Computed values

Calculations on NbTaRu4 (Amm2) with DFT (r2SCAN) yield a mean Ru–neighbor distance (8 nearest neighbors) of 2.750 Å.

With DFT (r2SCAN), we obtain for NbTa3Ru2 (Amm2) a mean Ru–neighbor distance (8 nearest neighbors) of 2.761 Å.